{"formula": "hydroxylated α-cristobalite SiO2(101) (single silanols, 4.9 OH/nm²)", "case": "adsorbed product of the step O-H* + HfBr4 → O-HfBr3* + HBr, θ = 0.61 nm⁻²", "xc": "r2SCAN on r2SCAN+rVV10 geometries", "remark": "the product may have lower forms", "E_vac(with adsorbate) − E_vac(without adsorbate) [eV]": 0.40}
{"formula": "bare Cu(111)", "case": "reaction RuCp2 → C10H9Ru* + H* (by C-H scission; RuCp2 = bis(cyclopentadienyl)ruthenium) at a full inhibitor layer of pyridine (bound by pyridine → C5H4N* + ½ H2; 4.7 per nm²), less one molecule per cell,, 1.48 nm² cell, gas at 10 Pa", "xc": "transition-state theory on optB88-vdW//r2SCAN+rVV10", "remark": "not checked against measurements; assumes that the H is carried off; with estimated vibrations", "log10 of the site-normalized net reaction rate in s⁻¹ at 150 °C, with competing channels neglected": -14.0, "log10 of the site-normalized net reaction rate in s⁻¹ at 250 °C, with competing channels neglected": -11.3, "log10 of the site-normalized net reaction rate in s⁻¹ at 350 °C, with competing channels neglected": -9.4}
{"formula": "dissociation of adsorbed cyclo[C(CH3)CH2CH2CH2CH2] into cyclo[C(CH3)CH2CH2CH2CH]* and H* on Pt(111)", "xc": "rev-vdW-DF2", "remark": "not checked against measurements", "reaction energy with each species adsorbed separately [eV]": -0.44}
{"formula": "ferroelectric Pca2_1 Hf0.5Zr0.5O2(111) film sandwiched between Mo-terminated MoN(0001) electrodes under short-circuit conditions", "case": "6 cation layers thick, ordered alloy, NiAs-type MoN strained to match the film, abrupt interfaces, single domain, polarization relative to cubic fluorite", "xc": "LDA on r2SCAN+rVV10 geometries", "remark": "not checked against measurements; the electrode is strained by up to 5.4%", "internal electric field along the film normal (positive along the polarization) [MV/cm]": -1.6}
{"formula": "nickel monosilicide", "sg": "Pnma", "case": "Si-rich by 0.2 at.%", "xc": "PBEsol + transition-state theory with r2SCAN vibrations", "remark": "the same calculation in r2SCAN missed its lab check on diffusion in compounds; a lower path may exist", "activation energy for net-transport (non-tracer) diffusion of whole formula units along the a axis at 300 °C [eV]": 2.63, "common logarithm of the a-axis net-transport diffusivity (not the tracer value) of whole formula units in cm²/s at 100 °C": -37.8, "common logarithm of the a-axis net-transport diffusivity (not the tracer value) of whole formula units in cm²/s at 300 °C": -25.4, "common logarithm of the a-axis net-transport diffusivity (not the tracer value) of whole formula units in cm²/s at 400 °C": -21.9}
{"formula": "elementary step CCHCHCHO* + * → CCHCCHO* + H* on Mo(321)", "xc": "harmonic transition-state theory on optB88-vdW//rev-vdW-DF2", "remark": "the same calculation in rev-vdW-DF2 missed its lab check on barriers", "log10 kf(200 °C) in s⁻¹": 8.8, "log10 kf(300 °C) in s⁻¹": 9.6, "log10 kf(400 °C) in s⁻¹": 10.2, "common logarithm of the rate constant of the back reaction in s⁻¹ per site, at 300 °C and unit coverages": 4.3}
{"formula": "ferroelectric Pca2_1 Hf0.5Zr0.5O2(001) film sandwiched between W(110) electrodes under short-circuit conditions", "case": "single-domain ordered alloy 8 cation planes thick, atomically sharp interfaces, body-centered cubic tungsten strained to the film, top contact with lanthanum replacing every outermost cation and 1/2 oxygen removed per replaced cation, polarization measured from cubic fluorite and directed toward that contact", "xc": "r2SCAN+rVV10", "remark": "not checked against measurements", "P⊥(mid-film)/P⊥(bulk) [%]": 99}
{"formula": "(0001) surface of β-Si3N4 bearing 6.0 NH2 and 6.0 NH per square nanometer", "case": "band of the scissor of NH2 bonded to Si (one mode per cell) at the reacting site after the step N-H* + SiMe3Cl → N-SiMe2Cl* + CH4, supercell cross-section 1.5 nm²", "xc": "rev-vdW-DF2", "remark": "such values missed their lab check in r2SCAN+rVV10; the product may have lower forms", "band position (harmonic approximation) [1/cm]": 1491}
{"formula": "clean W(110)", "case": "MoOCl4 adsorbed on a full inhibitor layer of acetylacetone (enol) (bound by Hacac → C5H7O2* + ½ H2; 2.7 per nm²), less one molecule per cell,, simulation cell cross-section 1.48 nm²", "xc": "r2SCAN+rVV10", "remark": "not checked against measurements", "energy change on adsorption of the intact molecule (negative if bound) [eV]": -6.11}
{"formula": "amorphous indium gallium zinc oxide with an atomic ratio of In:Ga:Zn = 4:1:1", "case": "In atom (neighbours O at 2.03, 2.10, 2.14, 2.24 and 2.35 Å; nearest metal In at 2.83 Å; 2.26 Å from the defect) at an O vacancy (charge +1; the missing O was bonded to 3 In; nearest metals In at 1.8 Å, In at 2.3 Å, In at 2.7 Å, In at 3.8 Å and In at 3.9 Å)", "xc": "LAK on r2SCAN geometries", "remark": "a learned potential made the glass; it may ionize in a larger cell; this form is never the stable one in HSE06", "integrated s spin density within the atom's PAW sphere [electrons]": 0.042, "p-projected spin density integrated over the atomic PAW sphere [electrons]": 0.031, "d component of the site-projected spin magnetisation (PAW sphere) [electrons]": 0.007}
{"formula": "reaction Mo(C2H4)(CO)2(g) + e⁻ → Mo(CO)2(g) + C2H4⁺(g) + 2e⁻", "xc": "r2SCAN-D4//ωB97X-D3(BJ)", "remark": "not checked against measurements; a ground state's spin is unsure", "thermodynamic threshold energy at 0 K [eV]": 12.16}
{"formula": "aqueous-phase reaction of F⁻ with Ge(SiH3)F2-H (SiGe cluster model) that breaks the Ge-H bond", "case": "extra explicit waters: 3, etchant: 1 M, mechanism: associative", "xc": "ωB97M-V/C-PCM//B3LYP-D4", "remark": "this method missed its lab check; the change with temperature is unreliable; ωB97M-V's barriers for Ge and SiGe are far above those from measured etch rates", "decadic logarithm of the Eyring–Polanyi rate per bond in s⁻¹ at 80 °C with etchant at 1 mol dm⁻³": -8.2}
{"formula": "the reaction cyclo[CCCCHCHCH]* → CCHCHCHCC* on Ir(111)", "xc": "rev-vdW-DF2", "remark": "not checked against measurements", "reaction energy with each species adsorbed separately [eV]": -0.76}
{"formula": "one Fe atom on a free-standing octahedral (1T) ZrS2 monolayer missing one S atom from its upper face", "case": "in its adsorbed configuration, reached from the upper face", "xc": "r2SCAN+rVV10", "remark": "this method missed its lab check", "z − z_mid, with z_mid the mid-plane of the sheet [angstrom]": 1.27}
{"formula": "indium gallium zinc oxide", "sg": "P2/m", "case": "aluminum at the zinc position, net charge +1, row-wise ordering of Ga and Zn atoms", "xc": "DFT (r2SCAN)", "remark": "such values missed their lab check", "O 1s BE(defective) − BE(pristine), initial state only, 3-atom mean for the lower-valued of 2 kinds of site at 1.8 Å from the defect centre [eV]": 0.38, "O 1s BE(defective) − BE(pristine), initial state only, single atom, higher-valued of 2 kinds of site at 1.8 Å from the defect centre [eV]": 0.59, "initial-state O 1s core-level binding energy shift relative to the pristine crystal for an atom 2.2 Å from the defect center [eV]": 0.77, "initial-state contribution to the O 1s XPS binding-energy shift from the pristine crystal, averaged over 2 atoms 3.9 Å from the defect centre [eV]": 0.49, "initial-state O 1s core-level binding energy shift relative to the pristine crystal for an atom 4.0 Å from the defect center [eV]": 0.45}
{"formula": "3C-carborundum", "case": "fluorine at the carbon position, defect charge +3, concentration 1e20 cm⁻³, carrier-phonon scattering not included", "xc": "HSE06 (partly with r2SCAN force constants) + T-matrix and Boltzmann transport", "remark": "the same calculation in r2SCAN missed its lab check on dopants that give free carriers; the defect's scattering is probably a little low; rough, as a distortion around the defect is nearly unstable", "mean phonon relaxation rate due to defect scattering at 2 THz [ns⁻¹]": 1.3, "mean phonon relaxation rate due to defect scattering at 3 THz [ns⁻¹]": 28, "mean phonon relaxation rate due to defect scattering at 4 THz [ns⁻¹]": 270, "mean phonon relaxation rate due to defect scattering at 6 THz [ns⁻¹]": 19, "mean phonon relaxation rate due to defect scattering at 8 THz [ns⁻¹]": 100, "mean phonon relaxation rate due to defect scattering at 12 THz [ns⁻¹]": 79}
{"formula": "the gas-phase reaction BH2F → BH2 + F", "xc": "ωB97M(2)//PBE0-D3(BJ)", "remark": "not checked against measurements", "BDE at 298 K [kJ mol⁻¹]": 705.6}
{"formula": "amorphous In-Ga-Zn oxide (In:Ga:Zn = 4:2:3)", "case": "mean spectrum of 32 random O atoms, defect-free, 1 eV broadening, energy scale calibrated to ZnO's measured peak", "xc": "LAK with a full core hole on r2SCAN geometries", "remark": "not checked against measurements; a learned potential made the glass", "oxygen K-shell absorption cross-section σ at the spectrum's only peak [Mb]": 0.85}
{"formula": "gas-phase reaction Al(Me-amd)(C2H5)2 → AlH(Me-amd)(C2H5) + C2H4", "case": "Me-amd: N,N'-dimethylacetamidinate", "xc": "rev-vdW-DF2//PBE0-D3(BJ)", "remark": "the same calculation in ωB97M-V missed its lab check", "molar reaction enthalpy at 298 K [kJ mol⁻¹]": 112.5}
{"formula": "the reaction Ru(chd)(CO)2* → Ru(CO)2* + chd* on Ru(0001)", "case": "chd: 1,3-cyclohexadiene", "xc": "RPBE//rev-vdW-DF2", "remark": "this method puts whole depositions too far uphill", "reaction energy with each species adsorbed separately [eV]": 0.41}
{"formula": "Y-O bond breaking by HF(aq) in Y2O3 modeled as an YCl2(H2O)-OY(OH)2(H2O) cluster", "case": "1 M etchant, 3 more waters treated explicitly, bond from the metal to the incoming group forms first", "xc": "ωB97M-V/SMD//B3LYP-D4", "remark": "this method missed its lab check; includes the metal's uptake of water; the metal may hold too few waters; forms with a further bridge, which can be much lower, were left out", "E_elec(PC) rel. to isolated reactants [kJ mol⁻¹]": -166.4}
{"formula": "monoclinic (P21/c) ZrO2 with La on 12.5% of the cation sites and compensating vacancies on 3.12% of the O sites, with the dopants clustered on neighbouring sites", "case": "relaxed lattice, Zr28La4O62 simulation cell", "xc": "DFT (PBEsol)", "remark": "not checked against measurements; a more distorted form of the stress-free monoclinic phase is lower", "⟨ε∞⟩": 5.18}
{"formula": "In2O3 in its bulk form", "sg": "Ia-3", "case": "etch reaction 1/2 In2O3(s) + 3 HCl(g) + 2 NH3(g) → InCl3(NH3)2(g) + 1.5 H2O(g)", "xc": "HSE06-D3(BJ)//r2SCAN+rVV10", "remark": "only r2SCAN+rVV10 has a lab check's verdict", "ΔE_rxn per atom removed (overall reaction) [eV]": -2.51}
{"formula": "aqueous-phase oxidation of SiH2(OH)-SiH3 (a model cluster for silicon) by HO2⁻ at the Si-Si bond", "case": "3 more waters included explicitly, 1 mol dm⁻³ etchant, oxidation proceeds stepwise", "xc": "DLPNO-CCSD(T)/CBS//B3LYP-D4 plus ωB97M-V/SMD solvation", "remark": "this method missed its lab check; the change with temperature is unreliable", "decadic logarithm of the Eyring–Polanyi rate per bond in s⁻¹ at 80 °C with etchant at 1 mol dm⁻³": 8.3}
{"formula": "bare NiAl(110)", "case": "N atom (bonded to 2 C and Sn, and to Al of the surface; N-C 1.47 Å, N-Sn 2.45 Å, N-surface Al 1.98 Å; one of 2 alike) of intact adsorbed Sn(NMe2)4, coverage 1.08 per nm²", "xc": "RPBE ΔSCF on r2SCAN+rVV10 geometries", "remark": "not checked against measurements; partly dissociated, with a bond stretched by over 18%", "N 1s binding energy shift with respect to N bound to 2 C and one Sn in gas-phase TDMASn after adding the work function of the adsorbate-free surface [eV]": -0.78}
{"formula": "ordered Ge0.25Si0.75", "sg": "P-4m2", "case": "tantalum interstitial, ordered alloy, elemental reference states for all atomic chemical potentials", "xc": "hybrid DFT (HSE06)", "remark": "a lower state may be missing; a hybrid suits this metal reservoir poorly; not checked against measurements", "defect formation energy E^f for a mid-gap Fermi level [eV]": 3.16, "stable charge state q at midgap EF [e]": 1, "charge-state +2 formation energy (EF at the VB maximum) [eV]": 2.43, "charge-state +1 formation energy (EF at the VB maximum) [eV]": 2.70, "charge-state 0 formation energy (EF at the VB maximum) [eV]": 3.20}
{"formula": "amorphous indium gallium zinc oxide with an atomic ratio of In:Ga:Zn = 3:2:1", "case": "O atom (bonded to 2 In, 1 Ga and 1 Zn; 2.83 Å from the defect) at an O vacancy holding two H (charge +2; as one H on metal and a hydroxyl; the missing O was bonded to 2 In and 1 Zn; nearest metals In at 1.9 Å, Zn at 2.3 Å, In at 2.6 Å, Ga at 2.9 Å and Ga at 3.3 Å)", "xc": "HSE06 on r2SCAN geometries", "remark": "such values missed their lab check; a learned potential made the glass", "nuclear quadrupole coupling constant C_Q of ¹⁷O [MHz]": 2.31}
{"formula": "SiH2/RuAl(110) adsorption system with a bare substrate", "case": "not dissociated, surface concentration 1.00E14 cm-2", "xc": "r2SCAN+rVV10", "remark": "at best metastable, as a reacted form is lower in r2SCAN+rVV10", "slab deformation energy [eV]": 0.11, "E(adsorbate in adsorbed geometry) − E(relaxed free adsorbate) [eV]": 0.10, "adsorbate-slab interaction energy, excluding deformation energies [eV]": -4.55, "nonlocal dispersion contribution to the adsorption energy [eV]": -0.20, "adsorption-induced change in zero-point energy [eV]": 0.12, "highest harmonic vibrational frequency of the adsorbate [1/cm]": 2104}
{"formula": "CaF2", "sg": "Fm-3m", "case": "P on Ca's site", "xc": "DD-RSH-CAM", "remark": "the host's gap may be too wide", "(+3/+1) level relative to the valence band maximum [eV]": 7.61, "(+3/+1) level's depth below the conduction band minimum [eV]": 5.73, "(+1/0) level relative to the valence band maximum [eV]": 8.54, "(+1/0) level's depth below the conduction band minimum [eV]": 4.80, "(0/−2) level relative to the valence band maximum [eV]": 9.34, "(0/−2) level's depth below the conduction band minimum [eV]": 4.01}
{"formula": "gas-phase ion-pair formation e⁻ + InMe2(OiPr) → InMe(OiPr)⁺ + CH3⁻ + e⁻", "xc": "r2SCAN-D4//ωB97X-D3(BJ)", "remark": "not checked against measurements", "thermodynamic threshold energy at 0 K [eV]": 8.87}
{"formula": "ZrB2", "sg": "P6/mmm", "case": "AlB2-type structure, in shear on (11-20) along [0001], other stresses relaxed", "xc": "DFT (r2SCAN)", "strain along the plane normal under 21% shear [%]": 3.6}
{"formula": "Cs2In3", "sg": "I4/mmm", "case": "r2SCAN-relaxed structure", "xc": "DFT (PBEsol)", "remark": "its Fermi surface is small, so slight doping could change this greatly; it has a gap, or nearly one, in some functional, so may be no metal", "vF (Fermi-surface average) [×10⁵ m/s]": 4.87}